DFT results

DFT-PBEsol gives cubic BN (-3% biaxial strain in the (001) plane) a calculated band-gap energy of 3.92 eV. Experiment gives unstrained BN (cubic, F-43m) a band gap of 6.17 eV (single crystal, indirect, derived from free exciton emission, cathodoluminescence).